{"compound": "ScCl(SH) + Cl channel of gas-phase ScCl2(SH) dissociation", "method": "ωB97M-V//ωB97X-D3(BJ)", "remark": "not checked against measurements", "BDE at 0 K [eV]": 5.12}
{"compound": "SnCl(NH3) + Cl channel of gas-phase SnCl2(NH3) dissociation", "method": "B2GP-PLYP-D3(BJ)//ωB97X-D3(BJ)", "remark": "not checked against measurements", "BDE at 0 K [eV]": 4.14}
{"compound": "the gas-phase dissociation TiCl2(NMe2)2 → TiCl2(NMe2) + NMe2", "method": "PBE0-D3(BJ)//ωB97X-D3(BJ)", "remark": "not checked against measurements", "BDE at 0 K [eV]": 3.04}
{"compound": "gas-phase dissociation AlMe2(nBu) → AlMe(nBu) + CH3", "method": "ωB97M-V//ωB97X-D3(BJ)", "remark": "not checked against measurements", "BDE at 0 K [eV]": 3.67}